DFT results

HSE06 predicts that InZr4Cu (space group P4/mmm) has a theoretical band gap of 0.00 eV.

HSE06 gives MgYLa2O (space group P4/mmm) a theoretical band gap of 0.00 eV.

GGA-PBEsol gives YScAg4 (space group Cmmm) a theoretical band gap of 0.00 eV.

r2SCAN50 gives AlB4N5 (space group I-4m2) a theoretical band gap of 7.64 eV.

LDA (VWN) predicts that HgSnSe (space group P3m1) has a theoretical band gap of 0.00 eV.

HSE06 gives Ti6NbV2Zn3 (space group Cmmm) a theoretical band gap of 0.00 eV.

MN12-SX predicts that Pb3CdS4 (space group Pmmm) has a theoretical band gap of 0.92 eV.

r2SCAN+SOC predicts that TiCrRu5Ir (space group Amm2) (at 8 GPa) has a theoretical band gap of 0.00 eV.

HSE06 predicts that Hf3NbC4 (space group Pm-3m) (on the lattice of Hf3ZrC4) has a theoretical band gap of 0.00 eV.

PBEsol0 gives CaSiAs2 (space group I-42d) a theoretical band gap of 2.11 eV.

GW (G0W0@r2SCAN) predicts that MgAl2Se4 (space group I-42m) has a theoretical band gap of 3.76 eV.

HSE06 predicts that Mn2FeCoHfZrSi4 (space group P2) has a theoretical band gap of 0.00 eV.

r2SCAN+rVV10 predicts that GeSe2O8 (space group C2/m) has a theoretical band gap of 3.41 eV.

PBEsol+DMFT predicts that Ti2Pt2S3Se5 (space group Pm) (+2.25% uniaxial strain along [001]) has a theoretical band gap of 0.00 eV.

GGA-PBEsol predicts that Au3Zn (space group I4/mmm) has a theoretical band gap of 0.00 eV.

HSE06 gives Be2Cd2Se3S (space group Cm) (on the lattice of Be2Zn2Se3S) a theoretical band gap of 2.97 eV.

PBE0@PBE predicts that GaBNP (space group P3m1) (-3.6% biaxial strain in the (0001) plane, other dimensions held) has a theoretical band gap of 2.14 eV.

GGA-PBEsol predicts that Pb5CdSe3Te3 (space group P3m1) has a theoretical band gap of 0.44 eV.

r²SCAN gives Mg4TaNbN6 (space group Cm) (+1.6% biaxial strain in the (100) plane) a theoretical band gap of 3.21 eV.

In the lab, unstrained BP (F-43m) shows a band gap of 2.1 eV. GFN1-xTB (tight binding) predicts that wurtzite boron phosphide (-3% biaxial strain in the (0001) plane, other dimensions held) has a theoretical band gap of 2.38 eV.

HSE06 predicts that CaMgGe2Al (space group I-4m2) has a theoretical band gap of 0.00 eV.

r²SCAN gives MgCdS2 (space group R3m) (at 6 GPa) a theoretical band gap of 2.67 eV.

WC gives MoIr5 (space group Cmmm) a theoretical band gap of 0.00 eV.

HSE06 predicts that CuGaI4 (space group I-4) (at 1 GPa) has a theoretical band gap of 2.92 eV.